VO(H₂PO₄)₂ [P4/ncc] by r2SCAN+U -> electron mass (along c) 1.5 m_e
NH4MnPO4·H2O [Pnma] by r2SCAN+U+rVV10 -> electron mass (along b) 0.46 m_e, electron mass (along a) 0.48 m_e, electron mass (along c) 0.49 m_e
CsSmS₂ [P6₃/mmc] by r2SCAN+rVV10 -> electron mass (in the ab plane) 0.49 m_e, electron mass (along c) 0.58 m_e
C₇H₁₀N₂O₂ [P1̄] by r2SCAN+rVV10 -> electron mass (at 4° from [101]) 3.8 m_e, electron mass (at 17° from [10−1]) 18 m_e, electron mass (at 11° from the normal to the ac plane) 22 m_e
AcMoO3 [Imma] by r2SCAN+U -> electron mass (along b) 0.40 m_e, electron mass (along a) 0.90 m_e, electron mass (along c) 0.99 m_e
KNbS₃ [P2₁/m] by r2SCAN+rVV10 -> electron mass (along b) 0.22 m_e, electron mass (at 13° from c) 3.9 m_e, electron mass (at 13° from the normal to the bc plane) 5.9 m_e
MgMo2O2(PO4)2 [P1] by r2SCAN+U -> electron mass (along c) 0.42 m_e
Cs₂TeO₃ (caesium tellurite) [P321] by r2SCAN+rVV10 -> electron mass (in the ab plane) 1.2 m_e, electron mass (along c) 6.0 m_e
K₂SiTe₃O₁₂ [R3̄m] by r²SCAN -> electron mass (in the ab plane) 0.37 m_e, electron mass (along c) 0.31 m_e
Er₃CuSnS₇ [P6₃] by r²SCAN -> electron mass (in the ab plane) 1.3 m_e, electron mass (along c) 0.35 m_e
BaLuAgSe₂S [Cmcm] by r2SCAN+rVV10 -> electron mass (along a) 0.34 m_e, electron mass (along b) 0.78 m_e, electron mass (along c) 0.94 m_e
Cs₂Tl₃Br₅ [C2/m] by r2SCAN+rVV10 -> electron mass (along b) 0.61 m_e, electron mass (at 2° from c) 0.95 m_e, electron mass (at 2° from the normal to the bc plane) 4.2 m_e